According to r2SCAN, Cu at the coincidence boundary between Rh (111) and TiN (001) (Rh replaced by a solute atom 1.2 Å from the interface, coverage one solute per 1.00 nm², 16 and 11 surface cells matched, relative rotation 4.3°, TiN strained 2.4% and -0.8%) (remark: not checked against measurements; an idealized interface, with no sites tried inside the TiN) has an impurity segregation energy with respect to the substitutional position in bulk Rh (negative = attractive) of -0.25 eV.
At the r2SCAN level, Pd at the Σ11 (113)[1-10] symmetric tilt grain boundary of fcc Rh (replacing Rh at the most open boundary site, coverage of one solute atom per 0.84 nm²) (remark: this method missed its lab check) shows an impurity segregation energy with respect to the substitutional position in bulk Rh (negative = attractive) of -0.17 eV.
At the r2SCAN level, Cu solute atom at a CSL interface of Rh(111) and Ti(0001) (substitutional solute, most open Rh site, 1.00 nm² of interface per solute atom, 16:13 commensurate surface cells, in-plane rotation 13.9°, titanium strained 1.6% and 1.6%) (remark: not checked against measurements; an idealized interface, with no sites tried inside the Ti; a lower structure may exist) shows an impurity segregation energy with respect to the substitutional position in bulk Rh (negative = attractive) of 0.18 eV.